PBEsol ΔSCF on r2SCAN+rVV10 geometries run on hydroxylated anatase TiO2(001), with 4.7 terminal OH per nm², N atom (bonded to 2 C and Hf; one of 2 alike) of intact adsorbed Hf(NMe2)4, coverage 0.78 per nm² (remark: its lab check passed, but had no case like this; the real surface's full reconstruction is left out; at best metastable, as a reacted form is lower) finished: N 1s binding energy (referenced to the vacuum level of the adsorbate-free surface, calibrated to one measured line) = 403.08 eV